Simulation summary

CO₂ on α-cristobalite SiO₂(101) with 2.4 trimethylsiloxy and 2.4 OH groups per nm², coverage 0.61 per nm², reacted: C2H3O2 (with CH3 from the surface, on Si) | ωB97M-V//r²SCAN+rVV10 (remark: not checked against measurements; one of several forms of this termination; other products may be lower) | ΔE_ads, reactive, from the gas phase (exothermic < 0): -1.14 eV
SiH3(NMe2) adsorbed on bare Si(100), with buckled dimers (p(2×2)), coverage 0.85 per nm², reacted: split into SiH3 (on Si) and C2H6N (on Si), 1 Si-N bond opened | rev-vdW-DF2//r²SCAN+rVV10 (remark: the same calculation in r2SCAN+rVV10 missed its lab check; other products may be lower) | ΔE_ads, reactive, from the gas phase (exothermic < 0): -2.31 eV